First-principles data

With r2SCAN+U shifted to the HSE06 gap, we obtain for tetragonal CoGaWO$_{6}$ [No. 102] a refractive index at 589 nm (across c) of 2.46 and a refractive index at 589 nm (along c) of 2.61.
With r2SCAN meta-GGA, we obtain for Ni2SeS [Cmm2] a states at the Fermi level of 1.01 per eV per atom.
With r2SCAN meta-GGA, we obtain for tetragonal ScMgSn$_{2}$ [No. 139] a volume of 22.6 Å³/atom.
With r2SCAN meta-GGA, we obtain for orthorhombic Pb$_{2}$PtO$_{4}$ [No. 55] a formation energy of -1.02 eV/atom.